Task: estimate the r2SCAN+SOC result for Pt_Mo (10-fold site) in MoAl4 (#8) (1 out of 6) (remark: doubtful: it includes the strain energy of another functional's geometry).
Answer: substitution energy E_sub -0.87 eV

Q: What does HSE06 hybrid DFT give for W_Mo (site 1 of 3) in Ti5Mo3N4 (#25) (1 out of 6)?
A: The substitution energy E_sub is 0.25 eV.